Calculated properties

monoclinic Y₂SiC₂N₆ [C2/m] by vdW-DF-C09 => hole mass (harmonic mean over directions) 1.244 m_e
MnAlSn [I4mm] by DFT-r2SCAN (remark: without LO-TO splitting) => top optical phonon 375 cm-1